GaNi$_{6}$Mg (P4/mmm, no. 123) (same cell size and shape as MgPt$_{6}$Ga) was studied in HSE06 hybrid DFT, where its calculated bandgap equals 0.0 eV. LiK$_{2}$Rb$_{3}$Sb$_{2}$ (R$\bar{3}$m, no. 166) was studied in DFT (PBEsol), where its elastic stiffness constant C$_{33}$ equals 31.05 GPa, its elastic stiffness constant C$_{44}$ equals 2.90 GPa, its Voigt-Reuss-Hill Poisson ratio ν$_{VRH}$ equals 0.296, its polycrystalline P-wave velocity equals 2.595 km s⁻¹, its transverse wave speed c$_{T}$ in a polycrystalline solid equals 1.396 km s⁻¹ and its Debye temperature Θ$_{D}$ from the average sound velocity equals 137.3 K. Within DFT-LDA, Ir$_{6}$AgPt (P4/mmm, no. 123) is found to have a calculated bandgap of 0.0 eV. Sn$_{2}$Y (P6/mmm, no. 191) was studied in r2SCAN meta-GGA, where its mass density equals 6.721 g/cm3, its nearest-neighbor distance averaged over all atoms equals 3.147 Å, its unit-cell parameter a equals 5.247 Å, its cell parameter along the c axis equals 3.382 Å and its average nearest-neighbor distance at the 3-coordinate Sn site equals 3.029 Å. Within OFR2, GaHf$_{4}$GeSi$_{2}$ (P$\bar{6}$m2, no. 187) is found to have a D(E) averaged from about 0.2 eV below to about 0.2 eV above E$_{F}$ of 0.436 states/eV per atom. Within DFT (PBEsol), Ag$_{3}$Nb (P4/nmm, no. 129) ([001] axis strained uniaxially by -1.5%) is found to have a D(E) averaged from about 0.2 eV below to about 0.2 eV above E$_{F}$ of 0.442 states/eV per atom, an elastic strain energy of 1.462 meV atom⁻¹ and a uniaxial stress (+ tensile, − compressive) of -1.726 GPa. Within vdW-DF3-opt1, Sr$_{2}$Ca$_{2}$Mg$_{2}$P$_{2}$BiSb (Cm, no. 8) is found to have a calculated direct band gap of 0.852 eV. Within BEEF-vdW, Cr$_{2}$LaSi$_{2}$ (I4/mmm, no. 139) (uniaxial [110] strain of +1.6%, laterally clamped) is found to have a net magnetization of 0.0 μB/atom.